DFT results

When the product complex of the gas-phase reaction CoCp(CO)2 + SiH(NH2)3 → CoH(CO)2 + Si(NH2)3(cyclo[CHCHCHCHCH]) (singlet; second reactant: a molecular model of a hydride on nitride; surface modeled: silicon nitride) is calculated with ωB97X-D3(BJ) (ωB97X-V for some structures), the entropy at 298 K and 1 bar relative to the separated reactants is -205.7 J/(mol K). We ran ωB97X-D3(BJ) on the reactant complex of the gas-phase reaction Si(CH3)3(NHSi(CH3)3) + Si(OH)3(Si(OH)3) → Si(CH3)3(Si(OH)3) + Si(CH3)3(NHSi(OH)3) (singlet; second reactant: a molecular model of an oxygen vacancy, which is an Si-Si bond; surface modeled: silica) and found that its entropy at 298 K and 1 bar relative to the separated reactants is -190.0 J/(mol K) and its total Hirshfeld charge on the first reactant's atoms is 0.04 e. We ran ωB97X-D3(BJ) on the reactant-side complex (gas-phase protolysis, ZrCl4 + N2H4 → Zr(NH2NH)Cl3 + HCl) (total electron spin 0) and found that its entropy at 298 K and 1 bar relative to the separated reactants is -162.4 J/(mol K) and its total Hirshfeld charge on the first reactant's atoms is -0.42 e. When the product complex of the gas-phase ligand exchange MoF6 + AlI3 → MoF5I + AlFI2 (singlet) is calculated with ωB97X-D3(BJ), the entropy at 298 K and 1 bar relative to the separated reactants is -175.2 J/(mol K), the F-Al distance (additional bond between the two reactants) is 1.77 Å, the F-Al Mayer bond order (additional bond between the two reactants) is 0.66 and the total Hirshfeld charge on the first reactant's atoms is -0.13 e.